Simulation summary

When Mg3N4Zn3 (#10) is calculated with PBE, the mean distance from the Zn site to its first shell of neighbours is 2.499 Å.